Calculated properties

| Formula | Case | Functional | Remark | Ga 2p3/2 BE (vs. E_vac of the adsorbate-free surface, one-point calibration to experiment) [eV] |
|---|---|---|---|---|
| bare GaAs (110) substrate | surface Ga atom (bonded to 3 As, and to N of the adsorbate; 0.3 Å below the adsorbate-free surface's top heavy atom; one of 2 alike) beside intact adsorbed Ti(NMe2)4, coverage 0.74 × 10¹⁴ cm⁻² | HSE06 ΔSCF on r²SCAN+rVV10 geometries | its lab check passed, but had no case like this; its calibration, in a metal, may not carry over | 1121.78 |